MgRu2Ir3 [P-62m, No. 189]
functional: DFT-r2SCAN
shear modulus: 133 GPa
Young's modulus E: 342 GPa

Ba2ZrF8 [Pnma, No. 62]
functional: r²SCAN+rVV10
shear modulus: 30 GPa
Young's modulus E: 77 GPa

Th6IrS4 [Cmcm, No. 63]
functional: DFT-r2SCAN
shear modulus: 39 GPa
Young's modulus E: 105 GPa

ordered K0.5Na0.5NiO2 [P2_1/c, No. 14]
functional: r²SCAN+U
shear modulus: 72 GPa
Young's modulus E: 181 GPa

MnAg2 [Immm, No. 71]
functional: DFT-r2SCAN
shear modulus: 27 GPa
Young's modulus E: 74 GPa

rhombohedral LaNiO3
functional: DFT-PBEsol
shear modulus: 35 GPa
Young's modulus E: 98 GPa

Ba2Mg3F10 [C2/m, No. 12]
functional: DFT-r2SCAN
shear modulus: 38 GPa
Young's modulus E: 98 GPa

MgMoN2 [P6_3/mmc, No. 194]
functional: DFT-r2SCAN
shear modulus: 202 GPa
Young's modulus E: 483 GPa

CrTiO3 [C2, No. 5]
functional: r²SCAN+U
shear modulus: 97 GPa
Young's modulus E: 253 GPa

Ni3In2SbO8 [R-3m, No. 166]
functional: DFT-r2SCAN
shear modulus: 44 GPa
Young's modulus E: 120 GPa

ZnCo3S4 [I-42m, No. 121]
functional: DFT-r2SCAN
shear modulus: 35 GPa
Young's modulus E: 92 GPa

half-Heusler ScPdBi [F-43m]
functional: DFT-r2SCAN
shear modulus: 41 GPa
Young's modulus E: 108 GPa

RbTiO(NO3)3 [P2_1/c, No. 14]
functional: r²SCAN+rVV10
shear modulus: 10 GPa
Young's modulus E: 26 GPa

full-Heusler Fe2TiGe [Fm-3m]
functional: DFT-r2SCAN
shear modulus: 149 GPa
Young's modulus E: 369 GPa

MgHgSn2As4 [I-4]
functional: r²SCAN+rVV10
shear modulus: 25 GPa
Young's modulus E: 64 GPa

Zr4BN [Imma, No. 74]
functional: DFT-r2SCAN
shear modulus: 63 GPa
Young's modulus E: 163 GPa